formula; case; theory; remark; result
amorphous multicomponent oxide with In, Ga and Zn cations in a mole ratio of 1:1:4; Zn atom (bonded to 4 O at 1.92 to 2.08 Å), defect-free quenched configuration #1; LAK on r2SCAN geometries; "such values missed their lab check; a learned potential made the glass"; quadrupole coupling C_Q of ⁶⁷Zn 27.6 MHz
am-InGaZnO4; Zn atom (bonded to 5 O at 2.03 to 2.35 Å), defect-free quenched configuration #5; HSE06 on r2SCAN geometries; "such values missed their lab check; a learned potential made the glass"; quadrupole coupling C_Q of ⁶⁷Zn -7.6 MHz
amorphous Ga-Zn oxide (Ga:Zn = 1:1); Zn atom (bonded to 4 O at 1.88 to 2.07 Å), defect-free, quenched sample 2; r2SCAN with semicore states; "such values missed their lab check; a learned potential made the glass"; quadrupole coupling C_Q of ⁶⁷Zn -23.5 MHz
amorphous In-Zn oxide (In:Zn = 1:1); "Zn atom (bonded to 5 O; to 4 O without the defect; 3.91 Å from the defect) at an O vacancy (charge 0; the missing O was bonded to 2 In and 1 Zn; nearest metals In at 1.7 Å, Zn at 1.7 Å, In at 1.8 Å, Zn at 3.4 Å and Zn at 3.5 Å)"; HSE06 on r2SCAN geometries; "such values missed their lab check; a learned potential made the glass"; quadrupole coupling C_Q of ⁶⁷Zn -35.3 MHz
amorphous multicomponent oxide with In, Ga and Zn cations in a mole ratio of 1:3:6; "Zn atom (bonded to 4 O; 3.30 Å from the defect) at an O vacancy holding one H (charge -1; as H on metal; the missing O was bonded to 1 Ga and 3 Zn; nearest metals Ga at 1.8 Å, Zn at 1.9 Å, Zn at 2.2 Å, Zn at 2.6 Å and Zn at 3.3 Å)"; HSE06 on r2SCAN geometries; "such values missed their lab check; a learned potential made the glass; metals trap two of the electrons, and in HSE06 such forms are almost never as stable as charge +1"; quadrupole coupling C_Q of ⁶⁷Zn 15.5 MHz
amorphous oxide of In and Zn in the atomic ratio 1:5; "Zn atom (bonded to 4 O; 3.91 Å from the defect) at interstitial H (charge -1; as H on metal; nearest metals Zn at 1.6 Å, Zn at 1.7 Å, Zn at 2.7 Å, Zn at 2.8 Å and In at 2.8 Å)"; r2SCAN; "such values missed their lab check; a learned potential made the glass; usually not the lowest form at this charge"; "quadrupole coupling C_Q of ⁶⁷Zn 22.2 MHz; field-gradient asymmetry η 0.45"
amorphous In-Ga-Zn oxide (In:Ga:Zn = 2:1:3); Zn atom (bonded to 4 O at 1.97 to 2.05 Å), defect-free, quenched sample 2; LAK on r2SCAN geometries; "such values missed their lab check; a learned potential made the glass; the sign means little, as η is near 1"; quadrupole coupling C_Q of ⁶⁷Zn -11.4 MHz
amorphous In-Ga-Zn oxide (In:Ga:Zn = 2:1:2); "Zn atom (bonded to 3 O and 1 H; to 4 O without the defect; 1.75 Å from the defect) at an O vacancy holding one H (charge -1; as H on metal; the missing O was bonded to 2 Ga and 1 Zn; nearest metals Zn at 1.7 Å, Ga at 1.8 Å, Ga at 2.6 Å, Zn at 2.9 Å and In at 3.2 Å)"; r2SCAN; "such values missed their lab check; a learned potential made the glass; it may ionize in a larger cell; metals trap two of the electrons, and in HSE06 such forms are almost never as stable as charge +1; includes a lasting rearrangement of the glass"; "quadrupole coupling C_Q of ⁶⁷Zn 13.6 MHz; field-gradient asymmetry η 0.34"
amorphous multicomponent oxide with In, Ga and Zn cations in a mole ratio of 3:1:1; Zn atom (bonded to 4 O at 2.00 to 2.03 Å), defect-free quenched configuration #2; r2SCAN; "such values missed their lab check; a learned potential made the glass; the sign means little, as η is near 1"; "quadrupole coupling C_Q of ⁶⁷Zn 12.2 MHz; field-gradient asymmetry η 0.98"
amorphous oxide of Ga and Zn in the atomic ratio 2:1; Zn atom (bonded to 4 O at 1.93 to 2.06 Å), defect-free quenched configuration #1; r2SCAN with semicore states; "such values missed their lab check; a learned potential made the glass"; quadrupole coupling C_Q of ⁶⁷Zn 17.0 MHz
amorphous oxide of Ga and Zn in the atomic ratio 1:5; "Zn atom (bonded to 3 O and 1 H; to 3 O without the defect; 2.11 Å from the defect) at an O vacancy holding two H (charge 0; as two H on metals; the missing O was bonded to 4 Zn; nearest metals Zn at 1.7 Å, Zn at 1.8 Å, Zn at 2.8 Å, Zn at 2.9 Å and Zn at 3.7 Å)"; LAK on r2SCAN geometries; "such values missed their lab check; a learned potential made the glass"; quadrupole coupling C_Q of ⁶⁷Zn 45.6 MHz
amorphous In-Ga-Zn oxide (In:Ga:Zn = 2:3:1); "Zn atom (bonded to 4 O; 3.82 Å from the defect) at an O vacancy (charge +2; the missing O was bonded to 1 In and 2 Ga; nearest metals Ga at 2.2 Å, In at 2.3 Å, Ga at 2.4 Å, Ga at 3.4 Å and Zn at 3.5 Å)"; LAK on r2SCAN geometries; "such values missed their lab check; a learned potential made the glass"; quadrupole coupling C_Q of ⁶⁷Zn 13.3 MHz
amorphous oxide of Ga and Zn in the atomic ratio 1:2; "Zn atom (bonded to 4 O; 2.70 Å from the defect) at interstitial H (charge -1; as a hydroxyl; nearest metals Zn at 2.5 Å, Zn at 2.7 Å, Zn at 2.8 Å, Ga at 2.9 Å and Ga at 3.0 Å)"; r2SCAN; "such values missed their lab check; a learned potential made the glass; it may ionize in a larger cell; metals trap two of the electrons, and in HSE06 such forms are almost never as stable as charge +1"; "quadrupole coupling C_Q of ⁶⁷Zn 13.6 MHz; field-gradient asymmetry η 0.57"
amorphous multicomponent oxide with In, Ga and Zn cations in a mole ratio of 2:1:1; "Zn atom (bonded to 4 O; 3.01 Å from the defect) at interstitial H (charge +1; as a hydroxyl; nearest metals Ga at 2.4 Å, In at 2.5 Å, Zn at 2.6 Å, In at 2.6 Å and Zn at 3.0 Å)"; LAK on r2SCAN geometries; "such values missed their lab check; a learned potential made the glass"; quadrupole coupling C_Q of ⁶⁷Zn -15.0 MHz
amorphous multicomponent oxide with In, Ga and Zn cations in a mole ratio of 5:1:6; "Zn atom (bonded to 4 O; 3.78 Å from the defect) at an O vacancy (charge +2; the missing O was bonded to 1 In and 3 Zn; nearest metals Zn at 1.8 Å, Zn at 2.4 Å, Zn at 2.5 Å, Zn at 2.9 Å and In at 3.2 Å)"; HSE06 on r2SCAN geometries; "such values missed their lab check; a learned potential made the glass"; quadrupole coupling C_Q of ⁶⁷Zn 24.4 MHz
amorphous In-Ga-Zn oxide (In:Ga:Zn = 1:1:2); "Zn atom (bonded to 4 O; 3.79 Å from the defect) at interstitial H (charge -1; as a hydroxyl; nearest metals Zn at 2.5 Å, Zn at 2.6 Å, Ga at 2.9 Å, In at 3.4 Å and Ga at 3.5 Å)"; LAK on r2SCAN geometries; "such values missed their lab check; a learned potential made the glass; metals trap two of the electrons, and in HSE06 such forms are almost never as stable as charge +1"; quadrupole coupling C_Q of ⁶⁷Zn -23.9 MHz
amorphous multicomponent oxide with In, Ga and Zn cations in a mole ratio of 4:2:3; "Zn atom (bonded to 4 O; to 5 O without the defect; 3.38 Å from the defect) at interstitial H (charge -1; as H on metal; nearest metals In at 1.8 Å, In at 2.0 Å, Ga at 2.8 Å, Zn at 3.3 Å and Zn at 3.4 Å)"; r2SCAN; "such values missed their lab check; a learned potential made the glass; usually not the lowest form at this charge; includes a lasting rearrangement of the glass"; "quadrupole coupling C_Q of ⁶⁷Zn -26.5 MHz; field-gradient asymmetry η 0.34"
amorphous multicomponent oxide with In, Ga and Zn cations in a mole ratio of 3:1:2; "Zn atom (bonded to 4 O; 3.66 Å from the defect) at interstitial H (charge -1; as a hydroxyl; nearest metals Ga at 2.4 Å, In at 2.6 Å, In at 2.7 Å, Zn at 3.3 Å and In at 3.6 Å)"; HSE06 on r2SCAN geometries; "such values missed their lab check; a learned potential made the glass; it may ionize in a larger cell; metals trap two of the electrons, and in HSE06 such forms are almost never as stable as charge +1"; quadrupole coupling C_Q of ⁶⁷Zn 24.7 MHz
amorphous multicomponent oxide with In, Ga and Zn cations in a mole ratio of 5:1:3; Zn atom (bonded to 4 O at 1.90 to 2.47 Å), defect-free quenched configuration #2; r2SCAN; "such values missed their lab check; a learned potential made the glass"; "quadrupole coupling C_Q of ⁶⁷Zn 40.6 MHz; field-gradient asymmetry η 0.45"
amorphous In-Ga-Zn oxide (In:Ga:Zn = 1:3:2); "Zn atom (bonded to 4 O; 3.61 Å from the defect) at an O vacancy holding one H (charge -1; as H on metal; the missing O was bonded to 1 In, 1 Ga and 2 Zn; nearest metals Ga at 1.5 Å, Zn at 1.9 Å, Zn at 2.6 Å, In at 2.7 Å and Ga at 3.6 Å)"; HSE06 on r2SCAN geometries; "such values missed their lab check; a learned potential made the glass; it may ionize in a larger cell; metals trap two of the electrons, and in HSE06 such forms are almost never as stable as charge +1"; quadrupole coupling C_Q of ⁶⁷Zn -23.3 MHz
amorphous oxide of In and Zn in the atomic ratio 5:1; "Zn atom (bonded to 4 O; 3.56 Å from the defect) at an O vacancy holding two H (charge +2; as one H on metal and a hydroxyl; the missing O was bonded to 4 In and 1 Zn; nearest metals Zn at 2.0 Å, In at 2.3 Å, In at 2.6 Å, In at 2.7 Å and In at 2.8 Å)"; HSE06 on r2SCAN geometries; "such values missed their lab check; a learned potential made the glass"; quadrupole coupling C_Q of ⁶⁷Zn 19.0 MHz
amorphous oxide of In and Zn in the atomic ratio 1:2; "Zn atom (bonded to 5 O; 2.15 Å from the defect) at an O vacancy (charge 0; the missing O was bonded to 2 In and 3 Zn; nearest metals Zn at 2.0 Å, In at 2.0 Å, Zn at 2.1 Å, In at 2.2 Å and Zn at 2.5 Å)"; LAK on r2SCAN geometries; "such values missed their lab check; a learned potential made the glass; it may ionize in a larger cell"; quadrupole coupling C_Q of ⁶⁷Zn -15.9 MHz
amorphous oxide of In and Zn in the atomic ratio 1:3; "Zn atom (bonded to 4 O; 3.62 Å from the defect) at interstitial H (charge +1; as a hydroxyl; nearest metals Zn at 2.5 Å, Zn at 2.5 Å, Zn at 2.6 Å, Zn at 2.6 Å and Zn at 2.6 Å)"; r2SCAN; "such values missed their lab check; a learned potential made the glass; includes a lasting rearrangement of the glass"; "quadrupole coupling C_Q of ⁶⁷Zn -11.0 MHz; field-gradient asymmetry η 0.27"